Calculated properties

Task: estimate the r2SCAN meta-GGA result for the (001) facet of orthorhombic CoNiSi (Pnma).
Answer: work function 4.60 eV

Task: estimate the r2SCAN meta-GGA result for the (215) facet of tetragonal Ti₄MoRe₅ (P4/mmm).
Answer: work function 4.14 eV

Task: estimate the r2SCAN+rVV10 result for the (100) surface of Li4Pt3Zn2 (Cccm).
Answer: work function 3.15 eV

Q: What does r2SCAN meta-GGA give for the (111) facet of tetragonal MgSn (P4/mmm)?
A: The work function is 3.66 eV.

Q: What does r2SCAN meta-GGA give for the (011) facet of monoclinic Tm₂Mo₃Si₄ (P2₁/c)?
A: The work function is 3.61 eV.

Task: estimate the r2SCAN meta-GGA result for the (110) facet of L12 Pt₃Al.
Answer: work function 4.82 eV

Q: What does r2SCAN meta-GGA give for the (011) facet of monoclinic La₃RhPd (P2₁/c)?
A: The work function is 2.62 eV.

Task: estimate the r2SCAN+rVV10 result for the (213̄1) facet of rhombohedral Rb₁₂Au₆O (R3̄).
Answer: work function 1.96 eV

Q: What does r2SCAN meta-GGA give for the (103) facet of tetragonal TbAu₂Si₂ (I4/mmm)?
A: The work function is 4.44 eV.

Q: What does r2SCAN meta-GGA give for the (112) facet of monoclinic Hf₄CuSi₄ (C2/m)?
A: The work function is 4.24 eV.

Q: What does r2SCAN meta-GGA give for the (213̄2) facet of hexagonal ordered Hf₀.₇₅Zr₀.₂₅ (P6₃/mmc)?
A: The work function is 3.51 eV.

Q: What does r2SCAN meta-GGA give for the (310) facet of cubic CsPd₄Sb₁₂ (Im3̄)?
A: The work function is 3.98 eV.

Task: estimate the r2SCAN meta-GGA result for the (310) surface of LaMg4Ag2 (I4/mmm).
Answer: work function 3.34 eV

Task: estimate the r2SCAN meta-GGA result for the (100) facet of insizwaite (platinum dibismuthide).
Answer: work function 4.27 eV

Q: What does r2SCAN meta-GGA give for the (111) facet of monoclinic Y₅Au₂ (C2/c)?
A: The work function is 2.79 eV.

Q: What does r2SCAN meta-GGA give for the (100) facet of tetragonal Ta₂PtBe₂ (P4/mbm)?
A: The work function is 3.97 eV.

Q: What does r2SCAN meta-GGA give for the (11-1) surface of Ag7Al3 (C2/m)?
A: The work function is 4.40 eV.

Task: estimate the r2SCAN meta-GGA result for the (101̄2) facet of trigonal La₃Bi₂Se (P3̄m1).
Answer: work function 3.10 eV

Task: estimate the r2SCAN meta-GGA result for the (112̄1) facet of hexagonal niobium digermanide (P6₂22).
Answer: work function 4.32 eV

Task: estimate the r2SCAN meta-GGA result for the (110) facet of tetragonal Ti₂MoAu (P4/mmm).
Answer: work function 4.34 eV

Q: What does r2SCAN+rVV10 give for the (111) facet of orthorhombic SmSnBi (Cmcm)?
A: The work function is 3.80 eV.

Q: What does r2SCAN+rVV10 give for the (203̄) facet of monoclinic GeSb₃Te₆ (P2₁/m)?
A: The work function is 4.92 eV.

Task: estimate the r2SCAN+rVV10 result for the (100) facet of rock-salt yttrium monotelluride.
Answer: work function 3.27 eV

Task: estimate the r2SCAN+rVV10 result for the (112̄6) facet of 3R-calcium digermanide.
Answer: work function 3.31 eV